Computed values

NbSi2 (space group #180), Zr dissolved, chemical potentials bounded by the elemental phases or spontaneous vacancy formation, competing compounds not considered by optB86b-vdW on r2SCAN geometries (remark: the same calculation in r2SCAN missed its lab check; this route is in doubt) → Nb-rich equilibrium activation enthalpy of diffusion via V_Nb, with its most stable site as the zero of energy 8.24 eV, equilibrium E_a for Nb-vacancy-assisted diffusion from the ground-state site, Si-rich 6.65 eV
NbN (space group #187), Os dissolved, chemical potentials bounded by the elemental phases or spontaneous vacancy formation, competing compounds not considered by optB86b-vdW on r2SCAN geometries (remark: the same calculation in r2SCAN missed its lab check) → Nb-rich equilibrium activation enthalpy of diffusion via V_Nb, with its most stable site as the zero of energy 5.96 eV, equilibrium E_a for Nb-vacancy-assisted diffusion from the ground-state site, N-rich 3.29 eV
Nb2N (space group #162), Ga dissolved, chemical potentials bounded by the elemental phases or spontaneous vacancy formation, competing compounds not considered by PBEsol on r2SCAN geometries (remark: the same calculation in r2SCAN missed its lab check) → Nb-rich equilibrium activation enthalpy of diffusion via V_Nb, with its most stable site as the zero of energy 5.99 eV, equilibrium E_a for Nb-vacancy-assisted diffusion from the ground-state site, N-rich 4.38 eV
NbC (space group #225), Be dissolved, chemical potentials bounded by the elemental phases or spontaneous vacancy formation, competing compounds not considered by optB86b-vdW on r2SCAN geometries (remark: the same calculation in r2SCAN missed its lab check; this route is in doubt) → Nb-rich equilibrium activation enthalpy of diffusion via V_Nb, with its most stable site as the zero of energy 7.41 eV, equilibrium E_a for C-vacancy-assisted diffusion from the ground-state site, Nb-rich 2.47 eV, equilibrium E_a for Nb-vacancy-assisted diffusion from the ground-state site, C-rich 7.04 eV, C-rich equilibrium activation enthalpy of diffusion via V_C, with its most stable site as the zero of energy 2.60 eV